Computed values

At the PBEsol ΔSCF on r²SCAN+rVV10 geometries level, an N atom (in C2H6N; bonded to 2 C, and to Zr of the surface) of reacted Zr(NMe2)4 (split into C6H18N3Zr (on O and Zr) and C2H6N (on Zr)) on bare monoclinic ZrO2(-111) (coverage 0.75 per nm²) (remark: not checked against measurements; other products may be lower) shows a N 1s core-level shift relative to N bonded to 2 C and Zr in gas-phase Zr(NMe2)4 of -0.62 eV.

According to r2SCAN meta-GGA, amorphous In-Ga-O (In:Ga = 1:5) containing one interstitial O2 molecule (charge -2, as a peroxide ion, with O bonded to Ga at 2.00 Å, In at 2.23 Å, and O bonded to Ga at 1.97 Å) (remark: a learned potential made the glass) has a bond distance R_O–O of 1.475 Å, a highest harmonic LVM wavenumber of the defect in a rigid host of 875 cm⁻¹ and a mean Bader charge on those oxygen atoms of -0.70 e.

According to PBE0-D3(BJ)//ωB97X-D3(BJ), gaseous WHF3 (name: trifluorohydridotungsten) (remark: not checked against measurements) has a vertical IP of 9.08 eV, an adiabatic IE of 8.61 eV and an EA (vertical) of 0.31 eV.

At the scalar-relativistic r²SCAN level, the Kr + Os system (two neutral atoms in free space) (state: lowest found, ratio: interaction energy / unscreened nuclear repulsion energy) (remark: not checked against measurements) shows a V(r)/[Z₁Z₂e²/(4πε₀r)] at a separation of 0.35 Å of 0.0827, a V(r)/[Z₁Z₂e²/(4πε₀r)] at a separation of 0.4 Å of 0.0649, a V(r)/[Z₁Z₂e²/(4πε₀r)] at a separation of 0.45 Å of 0.0515, a V(r)/[Z₁Z₂e²/(4πε₀r)] at a separation of 0.5 Å of 0.0408, a V(r)/[Z₁Z₂e²/(4πε₀r)] at a separation of 0.6 Å of 0.0257 and a V(r)/[Z₁Z₂e²/(4πε₀r)] at a separation of 0.7 Å of 0.0170.